- Nb7V [I4/mmm, #139], zirconium at the vanadium position, sublattice concentration 1/4: DFT (PBEsol) substitution energy E_sub 0.17 eV
- PtSSe [R-3m, #166], vanadium at the platinum position, sublattice concentration 1/8: r2SCAN+D3(BJ) substitution energy E_sub -0.87 eV
- CaMg2Au2 [I4/mmm], Cd substituting for Ca, 1 in 5: MACE-MPA-0 (machine-learned potential) substitution energy E_sub 1.57 eV
- Si2N2O [Cmc21], Cd substituting for Si, 1 in 16: DFT (PBEsol) substitution energy E_sub 8.77 eV
- Pd3Au2In3 [P63/mcm, #193], silver at the gold position, sublattice concentration 1/8: DFT (PBEsol) substitution energy E_sub 0.06 eV
- ordered In0.6Ga0.4Sb [F222, #22], arsenic at the antimony position (site 3 of 3), sublattice concentration 1/15: DFT-LDA (remark: doubtful: it includes the strain energy of another functional's geometry) substitution energy E_sub -0.19 eV
- Lu4Zr3O12 [P-1, #2], hafnium at the zirconium position (site 2 of 2), sublattice concentration 1/6: hybrid DFT (HSE06) (remark: doubtful: it includes the strain energy of another functional's geometry) substitution energy E_sub -0.11 eV
- In2GaBAs4 [Pmm2, #25], nitrogen at the arsenic position (next to 2 B), sublattice concentration 1/16: hybrid DFT (HSE06) (remark: doubtful: it includes the strain energy of another functional's geometry) substitution energy E_sub 0.58 eV